Simulation summary

Task: estimate the r²SCAN+rVV10 result for the polar Pca2₁ phase of HfO₂ with 12.5 cat.% Al and compensating vacancies on 3.12% of O sites (biaxially strained (-2%) (001) film, single Hf₂₈Al₄O₆₂ SQS, coherent polarization reversal by exchange of the polar and nonpolar spacer layers) (remark: not checked against measurements; a more distorted form of the stress-free polar phase is lower).
Answer: activation barrier for ferroelectric switching 18.3 meV per formula unit, E_reversed − E_initial (dopants fixed in place) -26.5 meV per formula unit and c-axis spontaneous polarization, half the polarization change on switching 35.1 μC cm⁻²

Q: What does r²SCAN+rVV10 give for the band of the Hf-S stretch of SH bonded to Hf (mixed with the torsion of SH bonded to Hf; one mode per cell) at the reacting site after the step O-HfI3* + H2S → O-HfI2(SH)* + HI (earlier: HfI4 binds at O-H and loses I as HI) on OH-terminated α-cristobalite SiO₂(101) with 4.9 single Si-OH groups per nm² (slab model with a cell area of 1.6 nm²) (remark: the product may have lower forms; less sure, as it couples to atoms that were held)?
A: The relative contribution of the named vibration to the band is 65 %.

Q: What does HSE06 give for a molybdenum interstitial in wurtzite gallium nitride (space group #186) (charge +3, spin 3/2, about Cs symmetry, nucleus: Ga with 4 N at 1.82 to 2.21 Å, 1 Mo at 2.48 Å and 1 Ga at 2.62 Å, 2.48 Å from the atom with the most spin) (remark: the isotropic part lacks core polarization)?
A: The isotropic hf interaction constant a of ⁶⁹Ga is -20.6 MHz and the Ga-69 dipolar hyperfine constant A_dip (A∥ = A_iso + 2A_dip) is 4.46 MHz.

Q: What does TASK give for V_Ga near the SiO₂/GaN(11̄00) interface (depth 1.5 Å in GaN from interface 2, 4 N nearest neighbours) (remark: one site in one model; the defect moves or rebonds away from this site; the same calculation in HSE06 missed its lab check)?
A: The +3/+1 trap level above the GaN valence band edge is 0.30 eV and the +1/0 trap level above the GaN valence band edge is 0.26 eV.